1. rhombohedral Cu2InIrSc4(11-20) (space group R-3m, no. 166), 11.6 Å thick: r²SCAN mean distance to the closest neighbouring atom 2.718 angstrom, slab thickness between the outermost nuclei 9.884 angstrom, shortest nearest-neighbor distance 2.575 angstrom